Calculated properties

amorphous In-Ga-Zn oxide (In:Ga:Zn = 3:2:1), In atom (bonded to 6 O; to 5 O without the defect; 3.88 Å from the defect) at an O vacancy (charge 0; the missing O was bonded to 2 In and 1 Ga; nearest metals In at 1.5 Å, In at 1.8 Å, Ga at 2.2 Å, In at 3.6 Å and Ga at 3.7 Å)
functional: DFT-r2SCAN
remark: not checked against measurements; a learned potential made the glass; the structure isn't a minimum in HSE06; with the core hole its sign may differ
initial-state chemical shift of the In 1s binding energy from its mean in the defect-free film: 0.10 eV
ΔEB(In 1s, initial state) with respect to the same site in the defect-free cell: 0.05 eV

substitutional Re on the Ru site in amorphous Ru80P20, mean value over the sites sampled
functional: RPBE on r²SCAN geometries
remark: the same calculation in r2SCAN missed its lab check; a learned potential made the glass; sites were chosen for an easy hop of the host's atom
activation energy of the vacancy hop relative to that of Ru itself (difference in barriers minus vacancy binding): 0.21 eV

NiSi(010) (Pnma, b < a and b < c) with 14.2 S atoms per nm² adsorbed on the clean surface, 1.13 nm^2 surface supercell
functional: r²SCAN+rVV10
remark: a rebuilt layer, which a real surface needn't reach; the starting surface has a lower form
number of broken back bonds per cell: 22

alpha-quartz GeO2 [P3121, No. 152], germanium–oxygen divacancy, charge +1, spin 1/2, about C1 symmetry, nucleus: O with 1 Ge at 1.77 Å, with the most spin
functional: DFT-HSE06
smallest-magnitude principal value of the ¹⁷O hyperfine tensor: 101 MHz
¹⁷O A-tensor eigenvalue of intermediate magnitude: 104 MHz
principal component of A(¹⁷O) with the largest absolute value: -313 MHz
core-polarization contribution to the ¹⁷O isotropic hyperfine coupling constant: 118 MHz

reaction Co(iPr-amd)2* → Co(CH3CH(CH2)NC(CH3)NCH(CH3)CH3)(iPr-amd)* + H* on Co/Si-terminated CoSi(100) precovered with 0.6 iPr-amd per nm², 1.56 nm² cell, iPr-amd: N,N'-diisopropylacetamidinate
functional: rev-vdW-DF2
remark: this method missed its lab check on clean surfaces' barriers; the barrier may be far too high, as the path may not begin at the reactant's lowest pose; the clean surface was searched harder than the layer; it binds differently on the clean surface
coverage-induced shift of the transition-state energy from its clean-surface value, both relative to the gas phase: 2.34 eV

dissociative electron attachment to gas-phase Co(CO)(NO)(N2) producing Co(CO)(N2)⁻ and NO
functional: CCSD(T)//ωB97X-D3(BJ)
remark: not checked against measurements; some of this molecule's thresholds have a large triples correction
reaction threshold energy from thermochemistry at 0 K: 1.22 eV

Al(CH3)2F adsorbed on Pt(111)
functional: RPBE//rev-vdW-DF2
remark: the same calculation in rev-vdW-DF2 missed its lab check on binding energies; a bond is so stretched that an adsorbate may be little more than its pieces
adsorption free energy in the harmonic approximation at 200 °C and 10 Pa: 0.35 eV
adsorption free energy in the harmonic approximation at 300 °C and 10 Pa: 0.63 eV
adsorption free energy in the harmonic approximation at 400 °C and 10 Pa: 0.92 eV

Cu2O(111) (clean surface), C atom (bonded to 3 H and N; one of 6 alike) of intact adsorbed HfCp(NMe2)3, adsorbed at an areal density of 0.81/nm²
functional: HSE06 ΔSCF on r²SCAN+rVV10 geometries
remark: not checked against measurements; another termination may be more stable; the surface is metastable, as it has a lower form; partly dissociated, with a bond stretched by over 18%
binding-energy shift of the C 1s photoelectron line from that of C with 3 H and one N as bonded neighbours in the gaseous HfCp(NMe2)3 precursor: -0.49 eV

amorphous phase of In-Ga-Zn-O with 2:3:1 cation stoichiometry, Zn atom (bonded to 4 O; 2.84 Å from the defect) at an O vacancy holding one H (charge +1; as H on metal; the missing O was bonded to 1 In, 2 Ga and 1 Zn; nearest metals Ga at 1.8 Å, Zn at 2.2 Å, In at 2.4 Å, Ga at 3.1 Å and Zn at 3.5 Å)
functional: HSE06 on r²SCAN geometries
remark: such values missed their lab check; a learned potential made the glass; includes a lasting rearrangement of the glass
nuclear quadrupole coupling constant C_Q of ⁶⁷Zn: -23.3 MHz

wurtzite GaN [P63mc], Be on Ga's site next to Mg on Ga's site, net spin 1 μB at charge -1 and 0 μB at charge -2
functional: DD-r²SCAN
remark: the pair isn't bound at some charges; from an extrapolated curve; such barriers missed their lab check, and real ones can be far lower
Marcus activation energy for electron capture by the defect in charge state -1: 1.28 eV
classical hole trapping barrier from configuration-coordinate potential energy curves, defect charge -2 before capture: 0.24 eV
Marcus barrier for valence-band hole capture by the -2 charge state: 0.11 eV

β-Ga2O3, Ir atom occupying a Ga lattice site, 6-fold O-coordinated Ga site, mean distance 2.00 Å, total magnetic moment 1 μB for q = +1 and 0 μB for q = 0
functional: DFT-HSE06
transition level ε(+1/0) measured from the VBM: 2.32 eV
transition level ε(+1/0) measured down from the CBM: 1.89 eV
measured: Ga2O3 (C2/m): defect level below the conduction band = 2.25 eV (single crystal, for Ir, deep donor, Ir3+/Ir4+, Ga(II) site, optical threshold, photoinduced IR absorption)

near-interface N–H complex (N on the Si site) in Si4O5N2/Si(001), located in Si, interface 1 at a distance of 2.1 Å
functional: DFT-r2SCAN
remark: one site in one model; one charge is only metastable; the passivant doesn't stay bonded at the defect; includes a wider rearrangement of the stack; its depth differs with its charge; the same calculation in HSE06 missed its lab check
E(+2/0) − EV, with EV of Si: -0.50 eV
E(0/-2) − EV, with EV of Si: 1.74 eV

substitutional Au on the Mo site in amorphous Mo2C, mean value over the sites sampled
functional: DFT-r2SCAN
remark: a learned potential made the glass
Au Bader charge: -0.82 e
volume enclosed by the zero-flux surfaces around Au: 18.5 Å³
magnetic moment of Au: 0 μB
dNN of Au: 2.41 Å

ZrO2(-111) (monoclinic, hydroxylated, bridging OH at 4.5 nm⁻²), N atom (bonded to 2 C and Ta; one of 5 alike) of intact adsorbed Ta(NMe2)5, adsorbed at an areal density of 0.75/nm²
functional: r²SCAN+rVV10
remark: at best metastable, as a reacted form is lower; a bond of the surface opens
d_N-C: 1.45 Å
d_N-Ta: 2.06 Å
vertical distance above the highest heavy atom of the adsorbate-free surface: 3.2 Å

SiO2(101) (α-cristobalite) with 4.9 F nm⁻², ligand transfer F* + HCOOH → HCOO* + HF, which hands HCOO to a top Si atom (originally bonded to 3 O and 1 F), 1.63 nm^2 surface supercell
functional: rev-vdW-DF2//r²SCAN+rVV10
remark: r2SCAN+rVV10 missed its lab check on barriers
activation energy from the adsorbed state: 0.79 eV
saddle-point energy relative to the separated reactants: 0.44 eV
Ea,rev (from the adsorbed products): 0.31 eV
overall barrier height with desorption, max(Ej − Ei) for state j after state i: 0.90 eV

amorphous phase of In-Ga-Zn-O with 5:1:3 cation stoichiometry, Zn atom (bonded to 5 O; 3.91 Å from the defect) at two interstitial H from a split H2 (charge 0; as one H on metal and a hydroxyl; the metals nearest to either H are Zn at 1.7 Å, Zn at 2.0 Å, In at 2.5 Å, In at 2.6 Å and In at 2.6 Å)
functional: HSE06 on r²SCAN geometries
remark: such values missed their lab check; a learned potential made the glass
nuclear quadrupole coupling constant C_Q of ⁶⁷Zn: 12.4 MHz

the reaction CH4* → CH3* + H* on Si-terminated Mo3Si(110) precovered with 7.4 CH3 per nm², 1.35 nm² cell
functional: r²SCAN+rVV10//rev-vdW-DF2
remark: the same calculation in rev-vdW-DF2 missed its lab check on clean surfaces' barriers; the layer rearranges into a lower form than its reference; the layer has a lower arrangement that the search missed; the barrier may be too high, as the path starts above the reactants' lowest state; the layer rearranges into a higher form than its reference, and a lower one may exist
ETS − E(separately adsorbed products): 0.49 eV

P vacancy near the interface of Al2O3 on InP(001) with In surface termination, 4.9 Å into the InP from interface 2, the lower cation-terminated (001) face of InP against Al2O3, at a site bonded to 4 In
functional: TASK
remark: one site in one model; shallow levels aren't counted
charge state with minimum formation energy at the InP VBM: 1 e
q (EF at InP CBM): -1 e

Hf0.75Zr0.25O2 in the antipolar Pbca structure with a cation-site Ti doping level of 6.25%, cell and ions relaxed to zero stress, single Hf23Zr7Ti2O64 SQS cell
functional: r²SCAN+rVV10
effective coordination number (ECN) of Ti: 6.4
mean bond distance of Ti to its bonded neighbours: 2.043 Å
effective coordination number (ECN) of Hf: 6.9
mean bond distance of Hf to its bonded neighbours: 2.132 Å
effective coordination number (ECN) of Zr: 6.9
mean bond distance of Zr to its bonded neighbours: 2.144 Å

a single Nb adatom at a B step (with a triangular microfacet) of Ti(0001)
functional: transition-state theory on RPBE with PBEsol's prefactor
remark: the same calculation in r2SCAN+rVV10 missed its lab check on barriers; the adatom is metastable, as it's lower once it enters or rearranges the surface; only a scale, as the barrier is under 3 kT
terrace hopping rate per path at 25 °C: 2.9e+11 s⁻¹
terrace hopping rate per path at 100 °C: 4.4e+11 s⁻¹
terrace hopping rate per path at 250 °C: 7.3e+11 s⁻¹
terrace hopping rate per path at 400 °C: 9.6e+11 s⁻¹

amorphous phase of In-Ga-Zn-O with 1:4:1 cation stoichiometry, Zn atom (bonded to 4 O; 3.89 Å from the defect) at an O vacancy (charge +2; the missing O was bonded to 1 In and 2 Ga; nearest metals Ga at 2.6 Å, In at 2.6 Å, Ga at 2.8 Å, Ga at 3.0 Å and Ga at 3.2 Å)
functional: HSE06 on r²SCAN geometries
remark: such values missed their lab check; a learned potential made the glass
nuclear quadrupole coupling constant C_Q of ⁶⁷Zn: 29.9 MHz

SiI2OC(CH3)(CHC(CH3)(O)) adsorbed on Co/Si-terminated CoSi2(110)
functional: RPBE//rev-vdW-DF2
remark: the same calculation in rev-vdW-DF2 missed its lab check
E_f vs. CH4(g), H2O(g), SiH4(g), HI(g) and H2(g): 4.21 eV

Ru(CH3C(O)CHC(CH2)O)(acac)(CO)2 adsorbed on Al/Ru-terminated RuAl(110), acac: acetylacetonate
functional: rev-vdW-DF2
remark: this method missed its lab check
E_f (vs. Ru(s), CH4(g), H2O(g), H2(g)): 10.76 eV

H12Si108 model of a-Si:H with 10% H, reaction Si-H + NH3 → Si-NH2 + H2 of one molecule with one Si-H bond, attack on Si at one representative 1.5 Å bond, its nearest-neighbour distances being 1.50 Å to H and 2.30, 2.32 and 2.32 Å to Si, with the outgoing H attached to 1 Si
functional: rev-vdW-DF2 on r²SCAN+rVV10 geometries
remark: barely checked against measurements; a learned potential made the glass; other bonds change too; probably about 0.2 eV too low, to judge by coupled cluster on molecules; the highest of 2 saddles; includes the molecule's move from another atom, where it may react more easily
transition-state energy above the molecule's lowest state beside the bond: 1.41 eV